gaseous Si(NMe2)(OMe) (name: (dimethylamido)(methoxo)silicon) was studied in G0W0@ωB97X-D3(BJ)//ωB97X-D3(BJ) (remark: not checked against measurements), where its binding energy of occupied level 13, counted from the highest, with levels of like energy grouped equals 20.7 eV, its binding energy of occupied level 14, counted from the highest, with levels of like energy grouped equals 22.4 eV, its binding energy of occupied level 15, counted from the highest, with levels of like energy grouped equals 23.0 eV, its binding energy of occupied level 16, counted from the highest, with levels of like energy grouped equals 27.8 eV and its binding energy of occupied level 17, counted from the highest, with levels of like energy grouped equals 30.9 eV.

Within PBEsol on HSE06 geometries, Cr on Ti's site in tetragonal SrTiO3 (I4/mcm) (charge 0, spin 1, about C1 symmetry, nucleus: Cr with 6 O at 1.80 to 2.01 Å, part of the defect and with the most spin) (remark: transition-metal guests' couplings missed their lab check; some of the distortion may be the host's own; the orbital term is left out, and may be large) is found to have a ⁵³Cr isotropic hyperfine parameter a of 25.9 MHz and an axial part (A∥ − A$_{iso}$)/2 of the ⁵³Cr hyperfine tensor of -11.5 MHz.

The ligand transfer F* + SiCl(CH3)3 → Cl* + SiF(CH3)3, which hands Cl to a top Mg atom (originally bonded to 5 F) on MgF$_2$ surface with (110) orientation (1.58 nm² surface cell) was studied in RPBE//r2SCAN+rVV10 (remark: not checked against measurements), where its adsorption energy before reaction (negative if bound) equals 0.01 eV and its energy of the adsorbed product state with respect to the separated reactants equals 0.58 eV.

Within DD-r2SCAN + one-dimensional multiphonon theory with HSE06 coupling, interstitial Ru in 4H-SiC (P63mc) (net spin 1 μB at charge +1 and 0 μB at charge 0, in a metastable form at charge 0) (remark: one charge is never the lowest (negative U); a lower electronic state was found; near or past the s-wave limit, so it only shows fast capture; such values missed their lab check badly, and real capture can be far faster) is found to have a direct multiphonon-emission cross section for conduction-band electron capture at room temperature, q = +1 of 4.1e-14 cm².

La$_{\mathrm{Zr}}$-W$_{\mathrm{Hf}}$ in ordered Hf$_{0.5}$Zr$_{0.5}$O$_2$ (No. 7) (ordered alloy, lowest-energy configuration for each charge state) was studied in HSE06 (remark: the supercell may bias an open shell's anisotropy; not checked against measurements), where its change in charged-state formation energy at E$_F$ = VBM, q = -1, hydrostatic ΔV/V = -1.5% equals 235 meV, its change in charged-state formation energy at E$_F$ = VBM, q = -1, hydrostatic ΔV/V = +1.5% equals -219 meV, its change in defect formation energy at -2% biaxial strain in the (001) plane for charge state -1, with the Fermi level at the VBM equals 377 meV, its change in defect formation energy at +2% biaxial strain in the (001) plane for charge state -1, with the Fermi level at the VBM equals -352 meV, its formation energy change ΔE$_{form}$ at the VBM for defect charge -1 (uniaxial stress ∥ [100], -1% strain) equals 28 meV and its formation energy change ΔE$_{form}$ at the VBM for defect charge -1 (uniaxial stress ∥ [100], +1% strain) equals -28 meV.

Within LAK on r2SCAN geometries, Be-doped Ge (Fd-3m, 6.8×10²⁰ cm⁻³, 1.56 at.% substitutional Be) (periodic neutral impurities, r2SCAN lattice of the undoped host, spin-orbit coupling neglected, conduction band minimum taken at the L point) (remark: not checked against measurements) is found to have a dopant-induced shift of the lowest CBM sublevel of 0.067 eV, a CB-edge spectral weight in the lowest split level of 86 %, a shift with doping of the next-to-lowest level of the split conduction band minimum (CBM) of 0.290 eV and a fraction of conduction-band-edge spectral weight in the second lowest of the split levels of 11 %.

C$_{\mathrm{N}}$-Zn$_{\mathrm{Al}}$ in AlN (charge 0, atom: Zn with 3 N at 1.96 Å and 1 C at 2.24 Å, part of the defect) was studied in r²SCAN (remark: the ground state's spin is unsure), where its Zn Bader charge q (ground state) equals 1.06 e.

the reaction Ir(EtCp)(cod)* → Ir(cyclo[CH2CH2CHCHCH2CHCHCH])(EtCp)* + H* on Ir(100) (cod: 1,5-cyclooctadiene) was studied in rev-vdW-DF2, where its stretched C-H bond length in the TS geometry (bond breaking) equals 1.41 Å, its modulus of the imaginary harmonic frequency of the transition structure on a rigid slab equals 715 cm-1, its net Bader charge on the adsorbate in the activated complex equals 0.43 e and its ΔE$_{ZPE}$‡ for the forward reaction equals -0.16 eV.